We ran HSE06 on r2SCAN+rVV10 geometries on a 6-layer stack of BN in Ab Ca Ab Bc Ab Bc stacking (site order: bottom to top, uppercase = anion) (remark: not checked against measurements) and found that its proportion of the valence-band-edge state localised in layer 6 from the bottom is 0.00 %, its CBM at M vs. vacuum (top surface) is -0.894 eV, its fraction of the CBM state localized on layer 1 from the bottom is 2 %, its fraction of the CBM state localized on layer 2 from the bottom is 12 %, its fraction of the CBM state localized on layer 3 from the bottom is 23 % and its fraction of the CBM state localized on layer 4 from the bottom is 45 %.
When v_La in rhombohedral perovskite AlLaO3 (total magnetization (μB): 1 for q = -2, 0 for q = -3) is calculated with HISS, the generalized coordinate change ΔQ, charge states -2/-3 is 4.33 amu^½ Å and the largest shift in atomic position between the relaxed -2 and -3 charge states is 0.24 Å.
When Na_Si in 4H-SiC (4H polytype, quasi-cubic Si site, charge q = 0, spin moment 3 μB) is calculated with HSE06 (partly with r2SCAN force constants) + T-matrix (remark: not checked against measurements; leaves out scattering by the defect's spin or reorientation; the change in the bonds probably reaches beyond the atoms calculated; from a small supercell, whose images affect the defect strongly), the lowest-lying phonon scattering resonance frequency, phase-shift derived, sharp or broad is 5.0 THz.
We ran LAK on r2SCAN geometries on an In atom (neighbours O at 2.12, 2.12, 2.13, 2.14 and 2.22 Å; nearest metal Zn at 3.12 Å; 5.06 Å from the defect) at an O vacancy with one H 4.1 Å away (charge 0; as H on metal; the missing O was bonded to 2 In, 1 Ga and 1 Zn; the metals nearest to the vacant site are In at 1.9 Å, In at 2.1 Å, Zn at 2.2 Å, Ga at 3.3 Å and Ga at 3.4 Å) in amorphous InGaZnO4 (remark: not checked against measurements; a learned potential made the glass; it may ionize in a larger cell; the isotropic part lacks core polarization; this form is never the stable one in HSE06) and found that its A_iso(¹¹⁵In) is 93.0 MHz, its ¹¹⁵In hyperfine interaction along the principal axis of weakest coupling is 92.0 MHz, its ¹¹⁵In hyperfine coupling tensor principal component (intermediate in magnitude) is 92.0 MHz and its ¹¹⁵In hyperfine interaction along the principal axis of strongest coupling is 94.0 MHz.
We ran optB88-vdW//rev-vdW-DF2 on SiH3I adsorbed on Si-terminated Mo5Si3(110) (remark: the same calculation in rev-vdW-DF2 missed its lab check; some starts fell apart, so it may be short-lived) and found that its ΔE_ads (negative for stable adsorption) is -1.30 eV and its E_form (ref. SiH4(g), HI(g), H2(g)) is -1.97 eV.
We ran a mean-field microkinetic model on optB88-vdW//rev-vdW-DF2 (worse than guessing on published processes) on thermal ALD of Rh on Rh(100) from Rh(C2H4)2(acac), then HCOOH (doses: 10 Pa for 2 s then 100 Pa for 10 s, with 5 s purges, acac: acetylacetonate) (remark: this model missed its lab check; the model has no sink for the precursor's carbon, so any that stays limits growth) and found that its ALD window lower temperature limit, 50–400 °C scan is 375 °C.
When CH adsorbed on the N-precovered (12.1 nm⁻²), Si-terminated (112) surface of tetragonal WSi2 (slab area 1.24 × 10⁻¹⁴ cm² per cell) is calculated with rev-vdW-DF2 (remark: the surface itself rearranges; the layer rearranges into a higher form than its reference, and a lower one may exist; the layer has a lower arrangement that the search missed; may include a further rebuilding of the surface), the q_ads (Bader) is -1.73 e, the ΔΦ_ads is -0.22 eV and the largest harmonic frequency of the adsorbed species is 3039 cm-1.
When the Ge_Si-v_N associate in beta-Si3N4 [P6_3/m] (lowest-energy configuration for each charge state) is calculated with DFT-r2SCAN (remark: not checked against measurements), the V_rel (q = +1, EF = VBM) is 2.0 Å^3, the ΔV_rel (q = +1, EF = EC) is 4.3 Å^3, the rate of change of the formation energy with equibiaxial tensile strain in (001), charge +1, Fermi level at the top of the valence band is -191 meV/%, the strain sensitivity of the defect formation energy under [100] uniaxial tensile stress, signed minimum over orientations (q = +1, Fermi level at VBM) is -123 meV/% and the maximum strain derivative of the defect formation energy over orientations, uniaxial tension along [100], charge state +1, Fermi level at the VBM is 42 meV/%.
When interstitial oxygen atom at a pure-edge Lomer dislocation in Ge [Fd-3m] (Burgers vector 1/2⟨110⟩, line along ⟨110⟩, glide plane (001), core structure: 5/7 ring, one defect per 16.1 Å of line) is calculated with DFT-r2SCAN (remark: the crystal between the cell's cores is strongly sheared), the nearest-neighbor distance of O at the dislocation core, charge state 0 is 1.79 Å, the Löwdin charge on O at the dislocation core in charge state 0 is -0.73 e, the distance from the dislocation core center to the most stable site, q = 0 is 2.0 Å and the Voronoi excess volume, before segregation, of its most favourable core site at charge 0 is 11.1 %.
We ran rev-vdW-DF2//r2SCAN+rVV10 on the etch step *InCl + HCl(g) → *InCl-Cl + H (on 1 As) (HCl splitting its H-Cl bond; once the site has reacted with 1 HCl) on In0.5Ga0.5As(110) (clean surface) (simulation box with 1.46 nm² in-plane area) (remark: not checked against measurements; a higher saddle may lie on the way; other bonds change too; the alloy is an ordered stand-in; the product isn't quite the equation's; the saddle covers only a later part of the step; the saddle covers only part of the step) and found that its Ea (reverse) is 0.55 eV.
We ran BEEF-vdW on rev-vdW-DF2 geometries on an ordered monolayer of the carboxylic acid C7H5F9O2 (R-COOH → RCOO* + ½ H2, R = 1H,1H,2H,2H-perfluorohexyl) on bare W(110) substrate (remark: not checked against measurements; a small difference, which magnifies errors; at one density or more, a carboxylate has bent over, and binds through its carbon too) and found that its reaction energy ΔEr per molecule inserted into the monolayer (from 2.36 to 2.83 molecules/nm², negative if downhill) is -1.0 eV and its reaction energy ΔEr per molecule inserted into the monolayer (from 2.83 to 3.54 molecules/nm², negative if downhill) is -2.4 eV.
We ran r2SCAN+rVV10 on polar orthorhombic (Pca21) Hf0.5Zr0.5O2 with Sr on 3.12% of the cation sites and Ta on 6.25% of the cation sites (stress-free, one quasi-random Zr15Hf14Ta2SrO64 cell, uniform polarization reversal with the polar and spacer layers swapping roles) and found that its V/N_cation at the transition state is 33.85 Å^3 and its theoretical Eg (at the transition state) is 4.40 eV.